Calculated properties

Calculations on the reaction O-H* + Hf(NMe2)4 → O-Hf(NMe2)3* + HNMe2 (Hf(NMe2)4 = tetrakis(dimethylamido)hafnium) on aminated (001) surface of monoclinic HfO2 with bridging NH2 and OH densities of 3.8 and 3.8 nm⁻², respectively (10 Pa gas pressure, 1.06 nm² cell) with transition-state theory on r²SCAN+rVV10 (remark: this method missed its lab check on sticking probabilities; a lower path may exist; crowded by its periodic images; the slab has a lower form) yield a log10 of the net rate per site in s⁻¹, ignoring competing reactions (150 °C) of 4.1, a log10 of the net rate per site in s⁻¹, ignoring competing reactions (250 °C) of 4.1, a log10 of the net rate per site in s⁻¹, ignoring competing reactions (350 °C) of 3.7 and a log10 of the net rate per site in s⁻¹, ignoring competing reactions (450 °C) of 2.6.